GeO₆Ti₂ (space group P3̄1m) was studied in MACE-MPA-0 (machine-learned potential), where its mean atomic volume equals 10 A^3/atom.
PbGe2S2Se (space group Cmc21) was studied in DFT-HSE06, where its mean atomic volume equals 27 A^3/atom.
WHfMo2S8 (space group P-6m2) was studied in vdW-DF-cx, where its mean atomic volume equals 19 A^3/atom.
intermetallic Hf₂VIn (space group P4/mmm) was studied in DFT-PBEsol, where its C13 equals 103.2 GPa, its C33 equals 140.6 GPa, its C44 equals 77.42 GPa, its unscreened plasma energy averaged over polarisation directions equals 3.800 eV, its ab-plane unscreened plasma frequency equals 4.328 eV and its intraband plasma frequency ω_p (E ∥ c) equals 2.421 eV.
the lutetium sulfide Lu₂S₃ (space group P2₁/m) was studied in DFT-PBEsol, where its mean atomic volume equals 24 A^3/atom.
Within optB88-vdW, ScV2B6 (space group P6/mmm) is found to have a mean density of states in a window of roughly ±0.2 eV centred on E_F of 0.328 states/eV per atom.
Within DFT-PBEsol, Na2HgSe2 (space group I4/mmm) (+1.6% biaxial strain in the (001) plane) is found to have an average high-frequency dielectric constant of 4.564, a static refractive index n(0) averaged over directions of 2.136 and a lowest zone-center optical phonon frequency (negative if imaginary) of -25.80 cm^-1.
Within DFT-r2SCAN, Ag₂HgSTe₃Zr (space group Cm) is found to have a lowest zone-center optical phonon frequency (negative if imaginary) of 18.20 cm^-1.